Simulation summary

When ScCo (Pm$\bar{3}$m) is calculated with TASK, the magnetization M is 0.10 μB per atom. We ran r²SCAN on the (11$\bar{2}$0) FeCo$_{4}$Ni surface (P3m1) (6.1 Å thick layer) (remark: doubtful: the cells may differ in a second way, such as a distortion that only some of them made, so their differences needn't come from the stated change) and found that its magnetization M is 1.88 μB per atom. We ran r2SCAN+rVV10 on the (001) FePt$_{3}$Ga surface (C2/c) (8.7 Å thick layer) and found that its magnetization M is 0.77 μB per atom. We ran HSE on the (100) surface of KGdTe4 (P4/nbm) (6.7 Å film) and found that its magnetization M is 1.17 μB per atom. We ran GGA-PBEsol on CoPt$_{4}$Pd (P4/mmm) and found that its magnetization M is 0.49 μB per atom. When an isolated sheet of MnRhCl$_{6}$ (C2) (2 layers thick) is calculated with rev-vdW-DF2, the magnetization M is 0.50 μB per atom. When PuOBr (P4/nmm) is calculated with HSE, the magnetization M is 1.67 μB per atom. We ran r²SCAN on the (100) MnCu$_{4}$S$_{5}$ surface (I$\bar{4}$) (12.1 Å thick layer) and found that its magnetization M is 0.13 μB per atom.